Simulation summary

Formula; Symmetry; Case; Theory; Result
beta-AuSe; -; -; optB86b-vdW; net moment 0.00 μB per atom
ZnGa2As2S; Imm2; -; r²SCAN; "shear modulus 43 GPa; Young's modulus 107 GPa"
α-ThSi2-type LaSi2; I4_1/amd; (112) face; r²SCAN; surface energy 0.76 J/m²
Li3Ag2F4; P3m1; -; r2SCAN, Reuss's bound at 300 K; Reuss bulk modulus at 300 K by r2SCAN 57.0 GPa